bare TiO2 anatase (101) surface, surface Ti atom (bonded to 5 O, and to S of the adsorbate; 0.8 Å below the adsorbate-free surface's top heavy atom) beside intact adsorbed MeSH, coverage = 0.86/nm2
functional: r2SCAN+rVV10
distance from Ti to its nearest bonded O neighbour: 1.83 Å
d_max(Ti–O): 2.04 Å
length of the Ti-S bond to the adsorbed species: 2.70 Å